First-principles data

Compound & Symmetry & System & Functional & Remark & Result \\
\hline
monoclinic ZrO$_{2}$ & P2$_{1}$/c & pair made of C replacing O and Y replacing Zr, charge 0, spin 1/2, on the O site with 3 Zr at a mean 2.09 Å, about C1 symmetry, nucleus: Zr with 7 O at 2.04 to 2.28 Å, 3.17 Å from the atom with the most spin & PBEsol on HSE06 geometries & - & quadrupole coupling eQVzz/h of ⁹¹Zr -29.4 MHz; net spin on the atom (in its Voronoi cell) 0.015 electrons \\
monoclinic HfO2 & P21/c & Zr on Hf's site next to interstitial N, charge 0, spin 1/2, about C1 symmetry, nucleus: Zr with 7 O at 2.05 to 2.32 Å and 1 N at 2.73 Å, part of the defect, 2.73 Å from the atom with the most spin & DD-PBE0 on HSE06 geometries & this charge is never the stable one & quadrupole coupling eQVzz/h of ⁹¹Zr -40.7 MHz; net spin on the atom (in its Voronoi cell) 0.004 electrons \\
ordered Hf$_{0.5}$Zr$_{0.5}$O$_{2}$ & Pc & pair made of Ga replacing Hf and La replacing Zr, polar orthorhombic phase, Hf and Zr in alternate (001) planes, charge -1, spin 1/2, about C1 symmetry, nucleus: Zr with 7 O at 2.05 to 2.30 Å, 2.15 Å from the atom with the most spin & HSE06 & this charge is never the stable one & quadrupole coupling eQVzz/h of ⁹¹Zr 36.3 MHz; field-gradient asymmetry η 0.10; net spin on the atom (in its Voronoi cell) -0.019 electrons; net s spin on the atom (in its PAW sphere) -0.003 electrons; net p spin on the atom (in its PAW sphere) -0.001 electrons; net d spin on the atom (in its PAW sphere) -0.015 electrons \\
zircon (ZrSiO$_{4}$) & - & pair made of F replacing O and P replacing Si, charge -1, spin 1/2, about C1 symmetry, nucleus: Zr with 7 O at 2.14 to 2.33 Å and 1 F at 2.18 Å, with the most spin & PBEsol on HSE06 geometries & not checked against measurements; this charge is never the stable one & quadrupole coupling eQVzz/h of ⁹¹Zr -25.3 MHz \\